Calculated properties

At the scalar-relativistic r²SCAN level, an isolated system of one neutral manganese atom and one neutral zirconium atom (lowest-energy electronic solution found) shows a highest occupied molecular orbital (HOMO) energy at r = 1.2 Å of -3.00 eV, a highest occupied molecular orbital (HOMO) energy at r = 1.3 Å of -3.10 eV, a highest occupied molecular orbital (HOMO) energy at r = 1.4 Å of -3.24 eV, a highest occupied molecular orbital (HOMO) energy at r = 1.5 Å of -3.43 eV, a highest occupied molecular orbital (HOMO) energy at r = 1.6 Å of -3.28 eV and a highest occupied molecular orbital (HOMO) energy at r = 1.8 Å of -3.85 eV.
At the scalar-relativistic r²SCAN level, an isolated system of one neutral magnesium atom and one neutral potassium atom (lowest-energy electronic solution found) shows a highest occupied molecular orbital (HOMO) energy at r = 0.125 Å of -3.05 eV, a highest occupied molecular orbital (HOMO) energy at r = 0.15 Å of -2.84 eV, a highest occupied molecular orbital (HOMO) energy at r = 0.2 Å of -2.29 eV, a highest occupied molecular orbital (HOMO) energy at r = 0.25 Å of -4.92 eV, a highest occupied molecular orbital (HOMO) energy at r = 0.3 Å of -5.69 eV and a highest occupied molecular orbital (HOMO) energy at r = 0.35 Å of -5.82 eV.
According to scalar-relativistic r²SCAN, an isolated system of one neutral potassium atom and one neutral copper atom (lowest-energy electronic solution found) has a highest occupied molecular orbital (HOMO) energy at r = 1.1 Å of -3.69 eV, a highest occupied molecular orbital (HOMO) energy at r = 1.2 Å of -3.59 eV, a highest occupied molecular orbital (HOMO) energy at r = 1.3 Å of -3.53 eV, a highest occupied molecular orbital (HOMO) energy at r = 1.4 Å of -3.51 eV, a highest occupied molecular orbital (HOMO) energy at r = 1.5 Å of -3.51 eV and a highest occupied molecular orbital (HOMO) energy at r = 1.6 Å of -3.53 eV.
According to scalar-relativistic r²SCAN, an isolated system of one neutral fluorine atom and one neutral nickel atom (lowest-energy electronic solution found) has a highest occupied molecular orbital (HOMO) energy at r = 0.9 Å of -5.28 eV, a highest occupied molecular orbital (HOMO) energy at r = 1 Å of -5.24 eV, a highest occupied molecular orbital (HOMO) energy at r = 1.1 Å of -5.19 eV, a highest occupied molecular orbital (HOMO) energy at r = 1.2 Å of -5.19 eV, a highest occupied molecular orbital (HOMO) energy at r = 1.3 Å of -5.22 eV and a highest occupied molecular orbital (HOMO) energy at r = 1.4 Å of -5.20 eV.
At the scalar-relativistic r²SCAN level, an isolated pair of neutral Tc and Os atoms (lowest electronic state found) shows a highest occupied molecular orbital (HOMO) energy at r = 1.4 Å of -3.85 eV, a highest occupied molecular orbital (HOMO) energy at r = 1.5 Å of -3.91 eV, a highest occupied molecular orbital (HOMO) energy at r = 1.6 Å of -3.99 eV, a highest occupied molecular orbital (HOMO) energy at r = 1.8 Å of -4.19 eV and a highest occupied molecular orbital (HOMO) energy at r = 2 Å of -4.36 eV.
According to scalar-relativistic r²SCAN, an isolated system of one neutral hydrogen atom and one neutral lanthanum atom (lowest-energy electronic solution found) has a highest occupied molecular orbital (HOMO) energy at r = 1.2 Å of -3.51 eV, a highest occupied molecular orbital (HOMO) energy at r = 1.3 Å of -3.49 eV, a highest occupied molecular orbital (HOMO) energy at r = 1.4 Å of -2.59 eV, a highest occupied molecular orbital (HOMO) energy at r = 1.5 Å of -2.67 eV and a highest occupied molecular orbital (HOMO) energy at r = 1.6 Å of -2.74 eV.
At the scalar-relativistic r²SCAN level, an isolated system of one neutral germanium atom and one neutral tantalum atom (lowest-energy electronic solution found) shows a highest occupied molecular orbital (HOMO) energy at r = 1.4 Å of -3.88 eV, a highest occupied molecular orbital (HOMO) energy at r = 1.5 Å of -4.14 eV, a highest occupied molecular orbital (HOMO) energy at r = 1.6 Å of -4.51 eV, a highest occupied molecular orbital (HOMO) energy at r = 1.8 Å of -4.44 eV, a highest occupied molecular orbital (HOMO) energy at r = 2 Å of -4.49 eV and a highest occupied molecular orbital (HOMO) energy at r = 2.2 Å of -4.82 eV.
At the scalar-relativistic r²SCAN level, an isolated pair of neutral K and Bi atoms (lowest electronic state found) shows a highest occupied molecular orbital (HOMO) energy at r = 0.3 Å of -4.45 eV, a highest occupied molecular orbital (HOMO) energy at r = 0.35 Å of -4.38 eV, a highest occupied molecular orbital (HOMO) energy at r = 0.4 Å of -3.42 eV, a highest occupied molecular orbital (HOMO) energy at r = 0.45 Å of -2.91 eV, a highest occupied molecular orbital (HOMO) energy at r = 0.5 Å of -2.93 eV and a highest occupied molecular orbital (HOMO) energy at r = 0.6 Å of -3.18 eV.
According to scalar-relativistic r²SCAN, an isolated system of one neutral sulfur atom and one neutral bromine atom (lowest-energy electronic solution found) has a highest occupied molecular orbital (HOMO) energy at r = 0.2 Å of -4.24 eV, a highest occupied molecular orbital (HOMO) energy at r = 0.25 Å of -5.02 eV, a highest occupied molecular orbital (HOMO) energy at r = 0.3 Å of -4.93 eV, a highest occupied molecular orbital (HOMO) energy at r = 0.35 Å of -4.22 eV, a highest occupied molecular orbital (HOMO) energy at r = 0.4 Å of -3.33 eV and a highest occupied molecular orbital (HOMO) energy at r = 0.45 Å of -2.60 eV.
At the scalar-relativistic r²SCAN level, an isolated system of one neutral fluorine atom and one neutral magnesium atom (lowest-energy electronic solution found) shows a highest occupied molecular orbital (HOMO) energy at r = 1.5 Å of -4.72 eV.
At the scalar-relativistic r²SCAN level, an isolated pair of neutral B and Mo atoms (lowest electronic state found) shows a highest occupied molecular orbital (HOMO) energy at r = 1.5 Å of -4.60 eV and a highest occupied molecular orbital (HOMO) energy at r = 1.6 Å of -4.03 eV.
According to scalar-relativistic r²SCAN, an isolated system of one neutral yttrium atom and one neutral tin atom (lowest-energy electronic solution found) has a highest occupied molecular orbital (HOMO) energy at r = 0.7 Å of -3.62 eV, a highest occupied molecular orbital (HOMO) energy at r = 0.8 Å of -4.10 eV, a highest occupied molecular orbital (HOMO) energy at r = 0.9 Å of -4.13 eV, a highest occupied molecular orbital (HOMO) energy at r = 1 Å of -4.14 eV, a highest occupied molecular orbital (HOMO) energy at r = 1.1 Å of -4.11 eV and a highest occupied molecular orbital (HOMO) energy at r = 1.2 Å of -4.04 eV.
At the scalar-relativistic r²SCAN level, an isolated system of one neutral beryllium atom and one neutral tungsten atom (lowest-energy electronic solution found) shows a highest occupied molecular orbital (HOMO) energy at r = 1.6 Å of -4.77 eV, a highest occupied molecular orbital (HOMO) energy at r = 1.8 Å of -4.29 eV, a highest occupied molecular orbital (HOMO) energy at r = 2 Å of -4.40 eV and a highest occupied molecular orbital (HOMO) energy at r = 2.2 Å of -4.51 eV.
At the scalar-relativistic r²SCAN level, an isolated pair of neutral As and Tl atoms (lowest electronic state found) shows a highest occupied molecular orbital (HOMO) energy at r = 0.35 Å of -3.55 eV, a highest occupied molecular orbital (HOMO) energy at r = 0.4 Å of -4.35 eV, a highest occupied molecular orbital (HOMO) energy at r = 0.45 Å of -3.60 eV, a highest occupied molecular orbital (HOMO) energy at r = 0.5 Å of -2.69 eV, a highest occupied molecular orbital (HOMO) energy at r = 0.6 Å of -2.75 eV and a highest occupied molecular orbital (HOMO) energy at r = 0.7 Å of -2.73 eV.
At the scalar-relativistic r²SCAN level, an isolated system of one neutral oxygen atom and one neutral rubidium atom (lowest-energy electronic solution found) shows a highest occupied molecular orbital (HOMO) energy at r = 0.45 Å of -4.21 eV, a highest occupied molecular orbital (HOMO) energy at r = 0.5 Å of -3.75 eV, a highest occupied molecular orbital (HOMO) energy at r = 0.6 Å of -3.10 eV, a highest occupied molecular orbital (HOMO) energy at r = 0.7 Å of -2.73 eV, a highest occupied molecular orbital (HOMO) energy at r = 0.8 Å of -2.54 eV and a highest occupied molecular orbital (HOMO) energy at r = 0.9 Å of -2.44 eV.
According to scalar-relativistic r²SCAN, an isolated pair of neutral Al and Se atoms (lowest electronic state found) has a highest occupied molecular orbital (HOMO) energy at r = 0.5 Å of -1.42 eV, a highest occupied molecular orbital (HOMO) energy at r = 0.7 Å of -2.28 eV, a highest occupied molecular orbital (HOMO) energy at r = 0.8 Å of -2.77 eV, a highest occupied molecular orbital (HOMO) energy at r = 0.9 Å of -3.06 eV, a highest occupied molecular orbital (HOMO) energy at r = 1 Å of -3.33 eV and a highest occupied molecular orbital (HOMO) energy at r = 1.1 Å of -3.67 eV.
According to scalar-relativistic r²SCAN, an isolated system of one neutral ruthenium atom and one neutral indium atom (lowest-energy electronic solution found) has a highest occupied molecular orbital (HOMO) energy at r = 1.4 Å of -4.13 eV, a highest occupied molecular orbital (HOMO) energy at r = 1.5 Å of -3.99 eV, a highest occupied molecular orbital (HOMO) energy at r = 1.6 Å of -3.43 eV, a highest occupied molecular orbital (HOMO) energy at r = 1.8 Å of -4.11 eV, a highest occupied molecular orbital (HOMO) energy at r = 2 Å of -4.15 eV and a highest occupied molecular orbital (HOMO) energy at r = 2.2 Å of -3.83 eV.
According to scalar-relativistic r²SCAN, an isolated system of one neutral cesium atom and one neutral lutetium atom (lowest-energy electronic solution found) has a highest occupied molecular orbital (HOMO) energy at r = 2.6 Å of -2.53 eV, a highest occupied molecular orbital (HOMO) energy at r = 2.8 Å of -2.44 eV, a highest occupied molecular orbital (HOMO) energy at r = 3 Å of -2.31 eV and a highest occupied molecular orbital (HOMO) energy at r = 3.25 Å of -2.16 eV.
At the scalar-relativistic r²SCAN level, an isolated system of one neutral xenon atom and one neutral iridium atom (lowest-energy electronic solution found) shows a highest occupied molecular orbital (HOMO) energy at r = 0.4 Å of -3.81 eV, a highest occupied molecular orbital (HOMO) energy at r = 0.45 Å of -2.80 eV, a highest occupied molecular orbital (HOMO) energy at r = 0.5 Å of -2.57 eV, a highest occupied molecular orbital (HOMO) energy at r = 0.6 Å of -3.15 eV, a highest occupied molecular orbital (HOMO) energy at r = 0.7 Å of -2.84 eV and a highest occupied molecular orbital (HOMO) energy at r = 0.8 Å of -1.43 eV.
At the scalar-relativistic r²SCAN level, an isolated system of one neutral phosphorus atom and one neutral technetium atom (lowest-energy electronic solution found) shows a highest occupied molecular orbital (HOMO) energy at r = 0.2 Å of -5.43 eV, a highest occupied molecular orbital (HOMO) energy at r = 0.25 Å of -5.24 eV, a highest occupied molecular orbital (HOMO) energy at r = 0.3 Å of -5.06 eV, a highest occupied molecular orbital (HOMO) energy at r = 0.35 Å of -4.10 eV, a highest occupied molecular orbital (HOMO) energy at r = 0.4 Å of -4.03 eV and a highest occupied molecular orbital (HOMO) energy at r = 0.45 Å of -4.04 eV.
According to scalar-relativistic r²SCAN, an isolated system of one neutral aluminum atom and one neutral arsenic atom (lowest-energy electronic solution found) has a highest occupied molecular orbital (HOMO) energy at r = 1.8 Å of -5.67 eV, a highest occupied molecular orbital (HOMO) energy at r = 2 Å of -5.44 eV and a highest occupied molecular orbital (HOMO) energy at r = 2.2 Å of -5.10 eV.
At the scalar-relativistic r²SCAN level, a single gas-phase pair of neutral F atoms (lowest-energy electronic solution found) shows a highest occupied molecular orbital (HOMO) energy at r = 0.3 Å of -5.38 eV, a highest occupied molecular orbital (HOMO) energy at r = 0.35 Å of -4.65 eV, a highest occupied molecular orbital (HOMO) energy at r = 0.4 Å of -4.09 eV, a highest occupied molecular orbital (HOMO) energy at r = 0.45 Å of -3.64 eV, a highest occupied molecular orbital (HOMO) energy at r = 0.5 Å of -2.62 eV and a highest occupied molecular orbital (HOMO) energy at r = 0.6 Å of -1.09 eV.
At the scalar-relativistic r²SCAN level, an isolated system of one neutral krypton atom and one neutral hafnium atom (lowest-energy electronic solution found) shows a highest occupied molecular orbital (HOMO) energy at r = 1.4 Å of -3.21 eV, a highest occupied molecular orbital (HOMO) energy at r = 1.5 Å of -2.92 eV, a highest occupied molecular orbital (HOMO) energy at r = 1.6 Å of -2.75 eV, a highest occupied molecular orbital (HOMO) energy at r = 1.8 Å of -2.86 eV, a highest occupied molecular orbital (HOMO) energy at r = 2 Å of -2.97 eV and a highest occupied molecular orbital (HOMO) energy at r = 2.2 Å of -2.98 eV.
At the scalar-relativistic r²SCAN level, an isolated pair of neutral Cd and In atoms (lowest electronic state found) shows a highest occupied molecular orbital (HOMO) energy at r = 2.4 Å of -3.63 eV, a highest occupied molecular orbital (HOMO) energy at r = 2.6 Å of -3.49 eV and a highest occupied molecular orbital (HOMO) energy at r = 2.8 Å of -3.37 eV.